Calculated properties

When Mo2Re2ZnAl (space group Cm) is calculated with PBE (remark: doubtful: it includes the strain energy of another functional's geometry), the formation energy from the elements is -0.03 eV/atom.

When Pb3GeSn2 (space group P3m1) is calculated with SCAN, the formation energy from the elements is 0.11 eV/atom.

When mercury(II) oxide (HgO) (space group P3221) is calculated with LDA (remark: doubtful: it includes the strain energy of another functional's geometry), the formation energy from the elements is -0.51 eV/atom. In the lab, it shows a formation enthalpy of -89.54 kJ/mol, or -0.464 eV/atom (red hexagonal).

When CoAgCu2 (space group P2) is calculated with PW91 (remark: doubtful: it includes the strain energy of another functional's geometry), the formation energy from the elements is 0.27 eV/atom.

We ran PBE on RhCu2Al3 (space group Fmm2) (remark: doubtful: it includes the strain energy of another functional's geometry) and found that its formation energy from the elements is -0.28 eV/atom.

We ran MACE-MPA-0 (machine-learned potential) on NbTa (space group Cmmm) and found that its formation energy from the elements is -0.01 eV/atom.

When Hf2CS MAX phase is calculated with PBE (remark: doubtful: it includes the strain energy of another functional's geometry), the formation energy from the elements is -1.37 eV/atom.

We ran r²SCAN+D3(BJ)-ATM+SOC on In4Te2SeS (space group P3m1) and found that its formation energy from the elements is -0.54 eV/atom.

We ran PBE+U on EuGdBr5 (space group C2/c) and found that its formation energy from the elements is -2.28 eV/atom.

We ran PBE on hexagonal WO3 (space group P6/mmm) and found that its formation energy from the elements is -2.09 eV/atom. When WO3 (P21/c) is measured, the formation enthalpy is -200 kcal/mol, or -2.17 eV/atom.

When CdSnS2 (space group P4mm) is calculated with LDA, the formation energy from the elements is -0.33 eV/atom.

We ran PBE on NbReS2Se2 (space group P3m1) (remark: doubtful: it includes the strain energy of another functional's geometry) and found that its formation energy from the elements is -0.59 eV/atom.

When Sn2CO6 (space group C222) is calculated with SevenNet-l3i5 (machine-learned potential), the formation energy from the elements is -1.08 eV/atom.

We ran SevenNet-l3i5 (machine-learned potential) on Sn3Si5 (space group Pm) and found that its formation energy from the elements is 0.16 eV/atom.

We ran PBEsol+D3 on InGaAlAs3 (space group Cm) (remark: doubtful: it includes the strain energy of another functional's geometry) and found that its formation energy from the elements is -0.32 eV/atom.

When BaSrTiZrO6 (space group F-43m) is calculated with MACE-MPA-0 (machine-learned potential), the formation energy from the elements is -3.31 eV/atom.

When Pb2Si3 (space group C2/m) is calculated with LDA (remark: doubtful: it includes the strain energy of another functional's geometry), the formation energy from the elements is 0.35 eV/atom.

When CdSnZnO3 (space group P4mm) is calculated with rev-vdW-DF2, the formation energy from the elements is -1.12 eV/atom.

When CsRbPdBr5Cl (space group Imm2) is calculated with PBEsol, the formation energy from the elements is -1.18 eV/atom.

We ran r²SCAN+rVV10 on Lu2F3Cl3 (space group P-6m2) and found that its formation energy from the elements is -3.06 eV/atom.

When CsSn2Br5 (space group I4/mcm) is calculated with LDA (remark: doubtful: it includes the strain energy of another functional's geometry), the formation energy from the elements is -1.29 eV/atom.

When Sr2TiMoO6 (space group I4/m) is calculated with LDA, the formation energy from the elements is -3.18 eV/atom.

We ran PET-OMat-S (machine-learned potential) on Sn2HfGeN4 (space group Cm) and found that its formation energy from the elements is -0.36 eV/atom.

When Sn3HfZr2O9 (space group Cmmm) is calculated with PBEsol, the formation energy from the elements is -2.48 eV/atom.